* α′-CoFe, +2% (001) biaxial strain: PBE spin polarisation near the Fermi level -56.45 %, maximum spin magnetic moment on a single atom 2.791 μ_B, strain energy 7.747 meV/atom, average in-plane normal stress (+ tensile, − compressive) 5.345 GPa [experiment: unstrained Fe0.5Co0.5 (B2, Pm-3m): ordered moment 3 μB (for Fe, ordered alloy, approximate value, polarised neutron diffraction)]
* Sc$_2$MnS$_4$Cl$_2$ (I4/mmm), applied [110]–[001] shear of +2.25%: LDA (remark: doubtful: the average over energy may be far from the value at the Fermi level itself, and can even change the other way) spin polarisation near the Fermi level 85.78 %
* La$_2$CoAlO$_6$ (P4/mmm), +2% (100) biaxial strain, out-of-plane dimension fixed: PBE (remark: doubtful: the k-mesh, or the interpolation on it, may be too coarse) spin polarisation near the Fermi level -39.59 %, maximum spin magnetic moment on a single atom 0.221 μ_B
* FePtSb (P-62m): PBE spin polarisation near the Fermi level -59.91 %, maximum spin magnetic moment on a single atom 2.715 μ_B
* CrSn2 (P6422): WC (remark: not the ground state; doubtful) spin polarisation near the Fermi level 8.43 %
* hcp nickel: LDA spin polarisation near the Fermi level -83.06 %, maximum spin magnetic moment on a single atom 0.626 μ_B [experiment: Ni (fcc, Fm-3m): ordered moment 0.6 μB (for Ni, 0 K, neutron diffraction)]
* Cr$_5$Te$_8$ (C2/m), -1% (001) biaxial strain: LDA spin polarisation near the Fermi level 13.08 %, maximum spin magnetic moment on a single atom 2.590 μ_B, strain energy 1.613 meV/atom, average in-plane normal stress (+ tensile, − compressive) -1.157 GPa
* monoclinic MoHfSe₄ (P2/m), constrained to the HfVSe₄ lattice: PBE spin polarisation near the Fermi level -3.20 %, maximum spin magnetic moment on a single atom 0.397 μ_B
* Fe$_3$Co$_4$Ni$_2$Si$_3$ (P-3m1): LDA spin polarisation near the Fermi level -52.89 %, maximum spin magnetic moment on a single atom 2.666 μ_B
* trigonal ReMo₂WS₈ (P3m1, no. 156), (0001) biaxial strain, ε = +2%: optB88-vdW (remark: doubtful) spin polarisation near the Fermi level 16.00 %
* Ru$_3$HgC (Pm-3m), -1% uniaxial deformation along [110]: PBE (remark: doubtful) spin polarisation near the Fermi level -25.84 %, maximum spin magnetic moment on a single atom 0.187 μ_B
* Ba$_2$Fe$_2$OS$_2$F$_2$ (I4/mmm): PBEsol (remark: doubtful) spin polarisation near the Fermi level -41.70 %